Formula  Space group  Functional  Result
Nb6NiGa2  P-62m  DFT (r2SCAN)  unscreened Drude plasma energy 2.86 eV; lowest principal unscreened plasma frequency 1.96 eV; lowest plasmon energy 19.40 eV; solar absorptance at zero transmittance 40 %; daylight transmission at 10 nm thickness 17 %; energy width ΔE of the hyperbolic window 0.00 eV
C10H10BrNO3S  P-1  r²SCAN+rVV10 shifted to the HSE06 gap  direct absorption onset at α = 1 μm⁻¹ 3.41 eV; calculated onset energy in excess of the band gap E_g 0.07 eV; direct absorption onset at α = 10 μm⁻¹ 3.51 eV; α_dir(589 nm) 0.00 per μm; η_max of an ideal 0.5 μm thick solar cell (direct transitions only) 1.5 %